Calculated properties

At the r2SCAN+rVV10 level, NH on the hydroxylated (0001) face of alpha-phase Al2O3 bearing 15.3 bridging OH nm⁻² (coverage 0.73 × 10¹⁴ cm⁻², molecular state) (remark: at best metastable, as a reacted form is lower in r2SCAN+rVV10) shows a distortion energy of the surface on adsorption of 0.53 eV, an adsorbate preparation energy of 0.01 eV, an adsorbate-slab interaction energy, excluding deformation energies of -1.03 eV, a nonlocal dispersion component of E_ads of -0.13 eV, a ΔZPE of adsorption of 0.19 eV and a highest harmonic vibrational frequency of the adsorbate of 3411 1/cm.

At the r2SCAN+rVV10 level, 2,3-dimethyl-1,3-butadiene adsorbed on α-cristobalite SiO2(101) with 4.9 single silanols per nm² (coverage 0.61 × 10¹⁴ cm⁻², molecular state) shows a distortion energy of the surface on adsorption of 0.08 eV, an adsorbate preparation energy of 0.01 eV, an adsorbate-slab interaction energy, excluding deformation energies of -0.70 eV and a nonlocal dispersion component of E_ads of -0.30 eV.

According to r2SCAN+rVV10, Ti(OMe)4 adsorbed on Si(111), with one H on each top Si atom (coverage 0.87 × 10¹⁴ cm⁻², molecular state) has a distortion energy of the surface on adsorption of 0.01 eV, an adsorbate preparation energy of 0.02 eV, an adsorbate-slab interaction energy, excluding deformation energies of -0.47 eV and a nonlocal dispersion component of E_ads of -0.35 eV.

At the r2SCAN+rVV10 level, WCl5 adsorbed at the fluorinated (-111) face of monoclinic HfO2, 18.3 F per square nanometre (coverage 0.76 × 10¹⁴ cm⁻², molecular state) (remark: the surface is metastable, as it has a lower form; a bond of the surface opens) shows a distortion energy of the surface on adsorption of 1.75 eV, an adsorbate preparation energy of 1.00 eV, an adsorbate-slab interaction energy, excluding deformation energies of -3.97 eV, a nonlocal dispersion component of E_ads of -0.43 eV, a ΔZPE of adsorption of 0.04 eV and a highest harmonic vibrational frequency of the adsorbate of 411 1/cm.